Simulation summary

Calculations on gaseous CoHCl (name: chlorohydridocobalt) with PBE0-D3(BJ)//ωB97X-D3(BJ) (remark: not checked against measurements) yield a VIE of 10.58 eV, an ionization energy (adiabatic, cation rearranged) of 8.60 eV, a vertical electron affinity (VEA) of 1.94 eV, an adiabatic electron affinity (AEA) of 1.96 eV and an anion vertical electron detachment energy (VEDE) of 1.99 eV.

Calculations on gaseous Sn(allyl)2 (name: bis(allyl)tin) with r2SCAN-D4//ωB97X-D3(BJ) (remark: not checked against measurements) yield a VIE of 7.44 eV, an ionization energy (adiabatic, cation rearranged) of 6.96 eV, an electron affinity (adiabatic, anion rearranged) of 0.80 eV and a VDE of the anion after isomerisation of 1.38 eV.

With r2SCAN-D4//ωB97X-D3(BJ), we obtain for gaseous Cu(OH) (name: hydroxocopper) (remark: not checked against measurements) a VIE of 9.14 eV, an ionization energy (adiabatic) of 9.13 eV, a vertical electron affinity (VEA) of 1.16 eV, an adiabatic electron affinity (AEA) of 1.17 eV and an anion vertical electron detachment energy (VEDE) of 1.28 eV.

With ωB97M-V//ωB97X-D3(BJ), we obtain for gaseous SiF3(NEtMe) (name: (ethylmethylamino)trifluorosilane) (remark: not checked against measurements) a VIE of 9.40 eV and an ionization energy (adiabatic) of 8.80 eV.